Calculated properties

compound, functional, γ_surf [J m⁻²]
B2 NdCd (100), r2SCAN meta-GGA, 1.1